Formula & Symmetry & System & Functional & Result \\
\hline
BaMg2P2 & P-3m1 & electrons & HSE06 + spin-orbit coupling & Seebeck coefficient at 300 K and a carrier concentration of 1e+18 cm⁻³ -519 μV K⁻¹; Seebeck coefficient at 300 K and a carrier concentration of 1e+19 cm⁻³ -323 μV K⁻¹; Seebeck coefficient at 300 K and a carrier concentration of 1e+20 cm⁻³ -143 μV K⁻¹; Seebeck coefficient at 300 K and a carrier concentration of 1e+21 cm⁻³ -40 μV K⁻¹ \\
ZnAlON & Pmc21 & - & DFT (r2SCAN) & RMS displacement per Cartesian direction of N atoms at 0 K 5.0 pm; RMS displacement per Cartesian direction of N atoms at 300 K 6.7 pm; RMS displacement per Cartesian direction of O atoms at 0 K 5.1 pm; RMS displacement per Cartesian direction of O atoms at 300 K 6.9 pm; RMS displacement per Cartesian direction of Al atoms at 0 K 4.2 pm; RMS displacement per Cartesian direction of Al atoms at 300 K 6.1 pm \\
AuInSe2 & I-42m & electrons & HSE06 + spin-orbit coupling & (PF/τ)_max (300 K) 6.1 ×10¹⁰ W/(m K² s); (PF/τ)_max (600 K) 19 ×10¹⁰ W/(m K² s); (PF/τ)_max (900 K) 31 ×10¹⁰ W/(m K² s) \\
SrAgAs & P6$_{3}$/mmc, hexagonal & - & DFT (r2SCAN) & Sr RMS displacement per axis at 298 K 0.103 Å; Ag RMS displacement per axis at 298 K 0.112 Å; As RMS displacement per axis at 298 K 0.102 Å \\